Calculated properties

Compound & Symmetry & System & Method & Result \\
\hline
ZrTaC$_2$ & Pmmn & constrained to the TaNbC$_2$ lattice & HSE12s+SOC & density of electronic states g(E) within roughly 0.2 eV on either side of the Fermi level 0.209 states/eV per atom \\
In4GaP4As & Imm2 & - & r2SCAN & hole effective mass (harmonic mean over directions) 0.162 m_e \\
Hf2VS2Se4 & P3m1 & - & MS1 & magnetic moment 0.12 Bohr magnetons per atom \\
KIF$_2$ & P6$_3$/mmc & biaxial ε$_∥$ = -3%, (10$\bar{1}$0) plane & HSEsol & volume 24.6 Å³ per atom \\